At the r2SCAN level, YGdCuO4 (space group Cmcm) (remark: doubtful: it includes the strain energy of another functional's geometry) shows a formation energy of -2.91 eV atom⁻¹. According to PBE, Er2Cr2Al (space group C2/c) has a formation energy of 0.13 eV atom⁻¹. At the PBE level, a sheet of Bi3SbSe6 (remark: doubtful: it includes the strain energy of another functional's geometry) shows a formation energy of -0.34 eV atom⁻¹. According to PBEsol, Co2Pt5IrSi8 (space group Cm) has a formation energy of -0.75 eV atom⁻¹. At the PET-OMat-S (machine-learned potential) level, InGaAlSb3 (space group Pmm2) shows a formation energy of -0.12 eV atom⁻¹. At the PBE level, KAuCl2 (space group Amm2) (remark: doubtful: it includes the strain energy of another functional's geometry) shows a formation energy of -0.86 eV atom⁻¹. At the r2SCAN level, ScCuSi (space group P-62m) (remark: doubtful: it includes the strain energy of another functional's geometry) shows a formation energy of -0.71 eV atom⁻¹. According to PBEsol, In2AlGaO6 (space group R3) has a formation energy of -2.05 eV atom⁻¹. At the revPBE+D3 level, Bi2Sb2S3Se3 (space group R3m) shows a formation energy of -0.39 eV atom⁻¹. At the PBE level, AuGaSe2 (space group I-42m) shows a formation energy of -0.06 eV atom⁻¹. According to PBE, TaVSe5 (space group Pm) has a formation energy of -0.43 eV atom⁻¹. At the LDA level, AlB7N8 (space group Imm2) shows a formation energy of -1.47 eV atom⁻¹. According to vdW-DF-cx, KAlNCl (space group R3m) has a formation energy of -0.31 eV atom⁻¹. At the PBE level, TiCrO3 (space group R3c) shows a formation energy of -2.43 eV atom⁻¹. At the PET-OMat-S (machine-learned potential) level, Ti2Fe4SnC (space group R-3m) shows a formation energy of 0.15 eV atom⁻¹. At the r2SCAN level, CdSn3O4 (space group Pmm2) (remark: doubtful: it includes the strain energy of another functional's geometry) shows a formation energy of -1.26 eV atom⁻¹. According to PBEsol, MgCdZn2O4 (space group P3m1) (remark: doubtful: it includes the strain energy of another functional's geometry) has a formation energy of -1.61 eV atom⁻¹. At the LDA level, VGe2Sb (space group P3m1) (remark: doubtful: it includes the strain energy of another functional's geometry) shows a formation energy of 0.30 eV atom⁻¹. At the LDA level, Sr2HfRuO6 (space group P4/mcc) shows a formation energy of -3.00 eV atom⁻¹. According to r2SCAN+rVV10, Ti4S2Se3Te3 (space group P3m1) (remark: doubtful: it includes the strain energy of another functional's geometry) has a formation energy of -1.18 eV atom⁻¹. At the PET-OMat-S (machine-learned potential) level, Cu3CS (space group Amm2) shows a formation energy of 0.51 eV atom⁻¹. According to r2SCAN, monoclinic BaBiO3 (space group C2/m) (remark: doubtful: it includes the strain energy of another functional's geometry) has a formation energy of -2.04 eV atom⁻¹. At the r2SCAN level, B1 AlAs shows a formation energy of -0.27 eV atom⁻¹. In the lab, AlAs (zincblende, F-43m) shows a formation enthalpy of -116.3 kJ/mol (300 K). At the PET-OMAD-S (machine-learned potential) level, TlI (space group Fm-3m) (remark: doubtful: it includes the strain energy of another functional's geometry) shows a formation energy of -0.70 eV atom⁻¹. Measurements on TlI (Cmcm) find a formation enthalpy of -29.6 kcal/mol, or -0.642 eV/atom (single crystal, 298 K). At the PET-OMat-S (machine-learned potential) level, Rb5Sr2Bi3 (space group I4/mmm) shows a formation energy of -0.50 eV atom⁻¹. At the rVV10 level, Sn3PbSeS3 (space group Immm) (remark: doubtful: it includes the strain energy of another functional's geometry) shows a formation energy of -0.57 eV atom⁻¹. According to MACE-MPA-0 (machine-learned potential), Hf4Zr2CS5 (space group Cm) has a formation energy of -1.33 eV atom⁻¹. According to MACE-MPA-0 (machine-learned potential), Ca2ZrPbO6 (space group P4/mmm) has a formation energy of -2.41 eV atom⁻¹. At the LDA level, CoPt2NiSi4 (space group Pm) (remark: doubtful: it includes the strain energy of another functional's geometry) shows a formation energy of -0.70 eV atom⁻¹. At the PET-OMat-S (machine-learned potential) level, Mg2Hg6SeSTe6 (space group R3m) shows a formation energy of -0.35 eV atom⁻¹. According to PBE, Cu2PF (space group P-4m2) has a formation energy of -0.46 eV atom⁻¹. According to PBE, Cd4Be3SeTe6 (space group R3m) has a formation energy of -0.35 eV atom⁻¹.